When the (101) surface of Zr2TiGa2 (P4/mbm) (11.6 Å film) is calculated with HISS, the work function is 3.6 eV.

We ran HSE on a (010) slab of Sc₃RhGaAl₂Sn₂ (film thickness ca. 12 Å, Miller–Bravais indices {10-10} in the hexagonal parent, Hf substitution at the outermost Sc positions) and found that its work function is 3.9 eV.

We ran GGA-PBEsol on a (010)-oriented Nb₂Ni₂GeSi surface (Pmc2₁) (t_film = 21.3 Å) and found that its work function is 4.2 eV.

When a (112̄0)-oriented Zr₃NbN₄ surface (R3̄m) (t_film = 6.4 Å) is calculated with optB88-vdW, the work function is 3.2 eV.

We ran HSE on the (100) surface of Mg5Zr4 (I4/mmm) (9.8 Å film) and found that its work function is 3.3 eV.

When a (110)-oriented Y₃PdAg₂ surface (P4/mmm) (t_film = 7.5 Å) is calculated with optB88-vdW, the work function is 3.5 eV.

When a (110)-oriented VW₂Ge₃Si₃ surface (I4mm) (t_film = 9.1 Å) is calculated with r²SCAN, the work function is 4.3 eV.

We ran optB88-vdW on a (010)-oriented Sr₄RhAg surface (C2/c) (t_film = 14.4 Å) and found that its work function is 1.4 eV.

When a (112̄0)-oriented Zr₂InN surface (R3̄m) (t_film = 4.9 Å) is calculated with GGA-PBEsol, the work function is 3.5 eV.

When a (100)-oriented Ti₅Sb surface (Cmmm) (t_film = 12.0 Å) is calculated with r²SCAN, the work function is 3.9 eV.

When a (112̄0) slab of MgSc₂Au₄In (around 12 Å thick, {110} surface in the parent cubic setting, substitutional Sn on the outermost In sites) is calculated with optB88-vdW, the work function is 4.3 eV.

When the (110) surface of Sc5Cu4Al (P4/mmm) (9.1 Å film) is calculated with HSE, the work function is 3.7 eV.

When a (101)-oriented CuInSn surface (P4₂/mmc) (t_film = 14.6 Å) is calculated with HSE, the work function is 4.2 eV.

When a (101̄0)-oriented YPt₂Sn surface (P6₃/mmc) (t_film = 3.9 Å) is calculated with r2SCAN+rVV10+SOC, the work function is 3.9 eV.

When a (101̄0)-oriented Ca₂MgIn₆ surface (P3̄m1) (t_film = 11.1 Å) is calculated with r²SCAN, the work function is 3.5 eV.

We ran GGA-PBEsol on a (110)-oriented BaZn surface (Pm3̄m) (t_film = 22.6 Å) and found that its work function is 2.6 eV.

We ran rev-vdW-DF2 on a (101)-oriented Sc₄Zn surface (I4/mmm) (t_film = 12.7 Å) and found that its work function is 3.2 eV.

When the (100) surface of LaSnO (P4/nmm) (8.1 Å film) is calculated with GGA-PBEsol, the work function is 2.1 eV.

We ran GGA-PBEsol on a (001)-oriented SrPt₄Ga₂ surface (P4₂/mnm) (t_film = 6.0 Å) and found that its work function is 4.3 eV.

When the (001) surface of Zr2MoGe6 (C222) (20.6 Å film) is calculated with r2SCAN+SOC, the work function is 3.5 eV.

When the (0001) surface of IrCu2 (P-3m1) (6.3 Å film) is calculated with r²SCAN, the work function is 5.1 eV.

When the (101) surface of FeAu4 (I4/mmm) (8.4 Å film) is calculated with HISS, the work function is 4.9 eV.

We ran GGA-PBEsol on the (10-10) surface of MgRh2 (P63/mmc) (4.4 Å film) and found that its work function is 4.2 eV.

We ran GGA-PBEsol on the (11-20) surface of LaNiSi2 (R-3m) (3.9 Å film) and found that its work function is 3.9 eV.